First-principles data

At the r2SCAN with spin–orbit coupling + Boltzmann transport with a constant mean free path level, Nb₅N₆ [No. 193] (r2SCAN structure) (remark: the same calculation in r2SCAN missed its lab check; a component's sign depends on the scattering that is assumed) shows an ordinary weak-field Hall coefficient at 295 K (negative if electron-like) (field along a) of -6.69 ×10⁻¹⁰ m³/C, an ordinary weak-field Hall coefficient at 295 K (negative if electron-like) (field along c) of 1.66 ×10⁻¹⁰ m³/C and an ordinary weak-field Hall coefficient at 295 K (negative if electron-like) (averaged over directions) of -3.90 ×10⁻¹⁰ m³/C. According to HSE06 + Boltzmann transport with a constant relaxation time, LuRh [Pm-3m] (r2SCAN structure) (remark: the same calculation in r2SCAN missed its lab check on Hall coefficients for a constant mean free path; the mean Hall coefficient's sign depends on the scattering that is assumed) has an ordinary weak-field Hall coefficient at 295 K (negative if electron-like) of 2.96 ×10⁻¹⁰ m³/C.